* LiSc₂Al₅ [I4/mmm]: r2SCAN+rVV10 net moment 0.00 μB/atom
* Sc₂Si₃O₉ [P-1]: DFT-r2SCAN bulk modulus 142 GPa
* MgBeSe2 [I-42d], (101) surface: r2SCAN+rVV10 surface energy 0.77 J/m2
* TlNi₄O₈ [I4/m], double counting: following, bands: r2scan, kelvin: 600: r2SCAN+DMFT at 600 K (remark: with mostly assumed scattering) paramagnet's electronic thermal conductivity at 600 K by DMFT 7.5 W/(m K)